Task: estimate the PBEsol result for a nanosheet of C$_{3}$NH$_{5}$I (fixed C$_{3}$NH$_{5}$Br cell).
Answer: ionization potential (IP) 6.4 eV

Task: estimate the sX-LDA result for a sheet of Ge2SeTe (remark: doubtful).
Answer: ionization potential (IP) 4.4 eV

Q: What does LDA give for a nanosheet of InSiTe$_{3}$ (both in-plane lattice constants changed by +3%)?
A: The ionization potential (IP) is 5.6 eV.

Q: What does HSE06 give for a freestanding sheet of GeBiSbTe4 (remark: doubtful)?
A: The ionization potential (IP) is 5.5 eV.

Task: estimate the HSE06 result for a nanosheet of Mo$_{2}$S$_{2}$SeTe (both in-plane lattice constants changed by +1.6%) (remark: doubtful).
Answer: ionization potential (IP) 6.1 eV

Q: What does r2SCAN give for a nanosheet of AgF (silver(I) fluoride) (both in-plane lattice constants changed by -1%)?
A: The ionization potential (IP) is 5.9 eV.

Q: What does revTPSS give for a nanosheet of MoWS$_{3}$Se (in-plane uniaxial ε = -1%, ⊥ shortest lattice translation) (remark: doubtful)?
A: The ionization potential (IP) is 5.9 eV.

Task: estimate the PBEsol result for a sheet of PbFI (+2% uniaxial strain in its plane, at right angles to a shortest lattice vector).
Answer: ionization potential (IP) 6.5 eV

Task: estimate the PBEsol result for a nanosheet of Sn$_{2}$S$_{3}$Se.
Answer: ionization potential (IP) 6.2 eV

Q: What does PBEsol give for a nanosheet of ZrHf$_{4}$Se$_{10}$?
A: The ionization potential (IP) is 5.5 eV.

Task: estimate the PBEsol result for a sheet of Sn2GeSe6.
Answer: ionization potential (IP) 5.8 eV

Task: estimate the HSE06 result for a nanosheet of Sn$_{4}$Se$_{3}$Te (fixed Ge$_{4}$Se$_{3}$Te cell) (remark: doubtful: the cells may differ in a second way, such as a distortion that only some of them made, so their differences needn't come from the stated change).
Answer: ionization potential (IP) 3.8 eV

Q: What does LDA give for a sheet of SnGeS3 (+3% biaxial strain in its plane)?
A: The ionization potential (IP) is 5.9 eV.

Task: estimate the PBEsol result for a nanosheet of MgSnSSe (both in-plane lattice constants changed by +1.5%) (remark: doubtful).
Answer: ionization potential (IP) 5.7 eV

Task: estimate the PBEsol result for a nanosheet of AgAs$_{2}$BiSe$_{6}$ (remark: doubtful).
Answer: ionization potential (IP) 5.7 eV

Task: estimate the LAK result for a nanosheet of ScSb$_{3}$Se$_{4}$Te$_{2}$ (in-plane uniaxial ε = +3%, ⊥ shortest lattice translation) (remark: doubtful).
Answer: ionization potential (IP) 5.8 eV